wurtzite-phase GaN in which phosphorus occupies 8.33% of the anion positions, stress-free, Ga48P4N44 cell, single domain; r2SCAN+rVV10 (remark: this method missed its lab check); piezoelectric constant d33 2.5 pm/V; piezoelectric constant d31 -1.3 pm/V; piezoelectric constant d15 -2.9 pm/V; piezoelectric constant d33,f of a clamped film (along c) 1.90 pm/V
cubic Y₂O₃, V_{O}–N_{O} pair, charge 0, C1 symmetry, local vibrational mode: the only one, mainly a stretch of Y-N; HSE06 at r2SCAN's lattice (remark: its lab check passed, but had no case like this; may lie within the host's longitudinal optical band); harmonic wavenumber 644 cm-1
protolytic elimination of HBr from WBr₂F₃ + HF to form WBrF₄ in the gas phase; PBE0-D3(BJ)//ωB97X-D3(BJ) (remark: the same calculation in ωB97M-V missed its lab check on transition metals' reaction enthalpies; strong spin-orbit coupling is left out); reaction enthalpy at 298 K 0.2 kJ/mol
α-quartz GeO₂, F_{O}–F_{O} pair, in its lowest form at each charge; DD-r2SCAN (remark: not checked against measurements); lowest principal value of the elastic dipole (positive if it expands the crystal) (charge 0) -3.7 eV; middle principal value of the elastic dipole (positive if it expands the crystal) (charge 0) 3.2 eV; highest principal value of the elastic dipole (positive if it expands the crystal) (charge 0) 3.9 eV
zinc-blende GaAs [F-43m], Se on As's site, charge +1, atom: As with 4 Ga at 2.43 to 2.47 Å, 4.0 Å from the defect; r2SCAN ΔSCF (remark: such values missed their lab check; one k-point can split like atoms by about 0.3 eV); core-level As 3d binding-energy shift (relative to the perfect crystal) 0.28 eV; initial-state part of the As 3d shift (relative to the perfect crystal) 0.27 eV; final-state (screening) part of the As 3d shift (relative to the perfect crystal) 0.01 eV
ZrO₂ in the tetragonal P42/nmc structure with Ba replacing 6.25% of the cations, charge-balanced by vacancies on 3.12% of the O sites, clamped to the polar phase's (001) plane at -2% biaxial strain, in its own lowest orientation, one quasi-random Zr30Ba2O62 cell; r2SCAN (remark: the same calculation in r2SCAN+rVV10 missed its lab check; the tetragonal cell is distorted, and is tetragonal only on average); energy relative to the polar Pca21 film -5.1 meV per formula unit
beta-Ga2O3 [C2/m], Ge on Ga's site next to Ti on Ga's site, charge +1, spin 1/2, on the Ga site with 4 O at a mean 1.84 Å and the Ga site with 6 O at a mean 2.00 Å, about C1 symmetry, nucleus: Ti with 6 O at 1.96 to 2.13 Å, part of the defect and with the most spin; HSE06 (remark: transition-metal guests' couplings missed their lab check; the orbital term is left out, and may be large); axial ⁴⁷Ti hyperfine coupling b (A∥ = a + 2b) 17.6 MHz
gaseous Co(acac)3, name: tris(acetylacetonato)cobalt; r2SCAN-D4//ωB97X-D3(BJ) (remark: not checked against measurements; this method's vertical and adiabatic electronic energies are in an impossible order, so at least one is poor); vertical ionization energy 7.03 eV; adiabatic ionization energy 7.14 eV
bare Ta(110), Ta atom (in Cl3Ta; bonded to 3 Cl, and to 4 Ta of the surface) of reacted TaCl5 (split into Cl3Ta (on Ta) and 2 × Cl (on Ta)), coverage 0.81 per nm²; r2SCAN on r2SCAN+rVV10 geometries (remark: other products may be lower); Bader charge of Ta (ground state) 0.82 e; Bader charge of Ta (with the core hole, counting its charge) 0.34 e; adsorbate's gain of Bader electrons with the core hole (which overstates the charge transfer) 1.34
HCOOH* → COOH* + H* on acac-precovered Ru(0001) (2.5 acac/nm²), 1.59 nm² cell, acac: acetylacetonate; rev-vdW-DF2 (remark: this method missed its lab check on clean surfaces' barriers; any barrier to entering the layer is left out; the saddle is mainly another motion than the bond's breaking); energy of the transition state relative to the gas-phase reactant -0.45 eV
Ti diffusion along the Σ7 (321)[-111] symmetric tilt grain boundary in fcc Ir; r2SCAN (remark: this method missed its lab check); migration barrier of the pair of substitutional Ti and a vacancy on Ir sites (along [-111]) 1.55 eV; migration barrier of the pair of substitutional Ti and a vacancy on Ir sites (along [1-45]) 1.68 eV
2H-AlN, Hᵢ–Ti_{Al} pair, net spin 1 μB at charge +1 and 0 μB at charge 0, in a metastable form at charge 0; HSE06 + one-dimensional multiphonon theory (remark: one charge is never the lowest (negative U); a lower electronic state was found; such values missed their lab check badly, and real capture can be far faster); direct multiphonon capture cross-section at 300 K (electron capture at charge +1) 5.9e-14 cm²; direct multiphonon capture cross-section at 150 K (electron capture at charge +1) 1.2e-13 cm²; direct multiphonon capture cross-section at 450 K (electron capture at charge +1) 3.7e-14 cm²; direct multiphonon capture coefficient at 300 K (electron capture at charge +1) 1.3e-06 cm³/s; activation energy of the capture cross-section near 300 K (electron capture at charge +1) -0.03 eV